Calculated properties

[HSE06] α-Ni2P2O7: wavenumber of the most intense infrared band calculated with HSE06 = 1058 cm-1, maximum IR mode intensity calculated with HSE06 = 1594 km/mol per formula unit, volume-normalised total infrared band strength at the HSE06 level = 69.11 km/mol per Å³, HSE06 IR intensity ratio I_max/ΣI = 19 %, HSE06 maximum zone-center phonon frequency without the non-analytical term correction = 1248 cm-1